Simulation summary

TaNb2Ru9 [P-3m1, No. 164], (0001) surface plane, 6.7 Å film
functional: PBEsol
electron work function: 4.82 eV

SnGe [F-43m, No. 216], (110) surface plane, 11.0 Å film, hydrogen-capped
functional: rev-vdW-DF2
conduction band minimum below the vacuum level: 4.38 eV

Nb2WMoS8 [P-6m2, No. 187]
functional: GFN1-xTB (tight binding)
remark: doubtful: it relaxed to a cell whose proportions differ from the given one's by over 8%
density of states within about 0.4 eV of the Fermi energy: 0.484 states/eV per atom

K4ZnAs2 [R-3m, No. 166], (11-20) surface plane, 8.5 Å film
functional: PBEsol+D3(BJ)
conduction band minimum below the vacuum level: 2.02 eV